Task: estimate the PBEsol result for Au3NbTe4 [Imm2].
Answer: mean atomic volume 26.8 Å³/atom

Q: What does HISS give for Ca₃Ni₄Sr [P3m1]?
A: The mean atomic volume is 26.6 Å³/atom.